Calculated properties

## δ′-NbN, (10-10) face, 7.7-Å-thick slab
DFT-PBE results
density of states N(E) averaged over approximately EF ± 0.2 eV: 0.452 states/eV per atom

## Ta2O5 in Cmmm, No. 65, (110) face, 11.1-Å-thick slab
optB88-vdW results
surface energy σ: 0.87 J/m²

## Ga3AlP2As2 in Cm, No. 8, (010) face, 7.9-Å-thick slab
DFT-PBEsol results
mean nearest-neighbour distance: 2.361 Å
distance between the top and bottom atomic planes of the slab: 6.537 Å
shortest interatomic distance d_min: 2.325 Å

## MgCdSe2 in R3m
MACE-MPA-0+D3(BJ) (machine-learned potential) results
average volume per atom: 27.5 Å3/atom

## Si7C in P-43m, No. 215, nitrogen dopant on a carbon site, 1/4 substitution
DFT (LDA) results
remark: doubtful: it includes the strain energy of another functional's geometry
ΔE_sub: -0.86 eV

## MnBi2Se4 in P-1, No. 2, neutral bismuth on the manganese site (site 1 of 2), 28-atom supercell
DFT-PBEsol results
remark: not the ground state
mean radial shift ⟨Δr⟩ of the defect's first neighbours (negative if inward): 0.213 Å
largest displacement magnitude among host-lattice atoms: 0.300 Å

## SbNbS4 in P2/m, No. 10
PBE+D3(BJ) results
average volume per atom: 21.4 Å3/atom

## SiCO4 in C2221, No. 20
SevenNet-0+D3(BJ) (machine-learned potential) results
remark: without LO-TO splitting
highest Γ-point phonon frequency: 1141 cm⁻¹

## monoclinic NaOH, (010) face, 5.1-Å-thick slab
DFT-PBEsol results
electron affinity (EA): 1.69 eV

## InGa2P2As in Imm2, No. 44, (010) face, 6.0-Å-thick slab
DFT-PBEsol results
electron work function: 5.00 eV

## HfZr2N3 in P-3m1
PET-OMat-S (machine-learned potential) results
formation energy from the elements: -1.82 eV per atom

## WS2, neutral sulfur on the tungsten site in a sheet, 36-atom supercell
DFT-PBE results
electron affinity (EA): 4.78 eV

## La in I4/mmm, No. 139, substitutional zirconium dopant, 1/36 substitution
DFT-PBEsol results
density of states N(E) averaged over approximately EF ± 0.4 eV: 1.598 states/eV per atom

## Cr3Ir in Pm-3n, Ru substituting for Ir, 25% Ru
r2SCAN+rVV10 results
density of states N(E) averaged over approximately EF ± 0.4 eV: 1.295 states/eV per atom

## Mg4ZnS5 in C2/m, No. 12, (100) face, 5.3-Å-thick slab
DFT-r2SCAN results
ionization potential (IP): 5.26 eV

## C54-TiSi2, (001) face, 8.5-Å-thick slab
DFT-PBEsol results
electron work function: 3.78 eV
experimental value: TiSi2 (Fddd): work function 4 eV (approximate mid-value of reported values)